Calculated properties

Crystal  Space group  System  Theory  Distance from the Pd atom to its nearest neighbour, P (charge +1) [Å]  Displacement of the Pd atom from the lattice site (charge +1) [Å]  Distance from the Pd atom to its nearest neighbour, P (charge 0) [Å]  Displacement of the Pd atom from the lattice site (charge 0) [Å]  Distance from the Pd atom to its nearest neighbour, P (charge -1) [Å]  Displacement of the Pd atom from the lattice site (charge -1) [Å]
ordered In0.25Al0.75P  P-43m, no. 215  point defect Pd(Al), an ordered alloy  DD-RSH-CAM  2.35  0.08  2.35  0.16  2.40  0.04